Computed values

We ran PBEsol on Au4Ga3GeSr2 (C222, No. 21) (remark: doubtful: it relaxed to a cell whose proportions differ from the given one's by over 8%) and found that its density of states within about 0.4 eV of the Fermi level is 0.413 states/eV per atom.

We ran PBEsol on a neutral aluminum-site vacancy (VAl) (site 3 of 3) in Al3W (Pmm2, No. 25) (periodic cell with 32 atoms) and found that its density of states within about 0.4 eV of the Fermi level is 0.371 states/eV per atom.